Computed values

Task: estimate the HSE06 on r2SCAN geometries result for Al_i diffusion in hexagonal NbN (niobium nitride) (space group P-6m2) (remark: not checked against measurements; a hybrid on so coarse a k-mesh is unreliable in a metal).
Answer: migration barrier (within the (001) plane) 2.87 eV